First-principles data

[r2SCAN-L] V2RhC (P6_3/mmc, No. 194): average DOS within approximately ±0.4 eV of the Fermi level = 0.773 states/eV per atom
[r2SCAN+D3(BJ)-ATM] La2Nb2O5S2 (I4/mmm, No. 139): average DOS within approximately ±0.4 eV of the Fermi level = 0.358 states/eV per atom